DFT results

| compound | symmetry | functional | remark | result |
|---|---|---|---|---|
| CaMg14VO16 | P4/mmm | r2SCAN+U | without scattering by spins | lattice thermal conductivity along a at 300 K by the Boltzmann equation in r2SCAN+U 24.52 W/(m K); lattice thermal conductivity along b at 300 K by the Boltzmann equation in r2SCAN+U 24.52 W/(m K); lattice thermal conductivity along c at 300 K by the Boltzmann equation in r2SCAN+U 24.12 W/(m K); lattice thermal conductivity in its best direction at 300 K by the Boltzmann equation in r2SCAN+U 24.52 W/(m K); mean lattice thermal conductivity with one isotope of each element at 300 K by the Boltzmann equation in r2SCAN+U 25.04 W/(m K) |
| BaCrTeO6 | C2 | r2SCAN+U | without scattering by spins | lattice thermal conductivity along a at 300 K by the Boltzmann equation in r2SCAN+U 4.10 W/(m K); lattice thermal conductivity along b at 300 K by the Boltzmann equation in r2SCAN+U 4.03 W/(m K); lattice thermal conductivity along c at 300 K by the Boltzmann equation in r2SCAN+U 2.30 W/(m K); lattice thermal conductivity in its best direction at 300 K by the Boltzmann equation in r2SCAN+U 4.11 W/(m K); mean lattice thermal conductivity with one isotope of each element at 300 K by the Boltzmann equation in r2SCAN+U 3.49 W/(m K) |
| VOCl | Pmmn | r2SCAN+U+rVV10 | without scattering by spins | lattice thermal conductivity along a at 300 K by the Boltzmann equation in r2SCAN+U 23.62 W/(m K); lattice thermal conductivity along b at 300 K by the Boltzmann equation in r2SCAN+U 20.62 W/(m K); lattice thermal conductivity along c at 300 K by the Boltzmann equation in r2SCAN+U 1.58 W/(m K); mean lattice thermal conductivity with one isotope of each element at 300 K by the Boltzmann equation in r2SCAN+U 15.54 W/(m K); lattice thermal conductivity in r2SCAN+U with dispersion forces at 300 K in the best direction 23.6 W/(m K) |
| bismuth oxide BiO2 | #15 | r2SCAN+U+rVV10 | - | lattice thermal conductivity along a at 300 K by the Boltzmann equation in r2SCAN+U 5.50 W/(m K); lattice thermal conductivity along b at 300 K by the Boltzmann equation in r2SCAN+U 4.42 W/(m K); lattice thermal conductivity along c at 300 K by the Boltzmann equation in r2SCAN+U 5.74 W/(m K); share of the heat-carrying phonons' scattering that is by four-phonon collisions at 300 K by the Boltzmann equation in r2SCAN+U 8.1 %; free path beyond which half of the heat is carried at 300 K by the Boltzmann equation in r2SCAN+U 20.3 nm; mean lattice thermal conductivity with one isotope of each element at 300 K by the Boltzmann equation in r2SCAN+U 4.93 W/(m K) |